- K<sub>3</sub>Cl<sub>2</sub>Br (P-6m2), neutral V<sub>K</sub> (next to 6 Cl), supercell size: 24 atoms, reference: pure elements: PBE+D3(BJ) (remark: doubtful: it includes the strain energy of another functional's geometry) energy of formation 5.11 eV
- InGaSSe, neutral Se vacancy in a sheet, 36-atom cell: vdW-DF-C09 (remark: doubtful) electron affinity χ 4.64 eV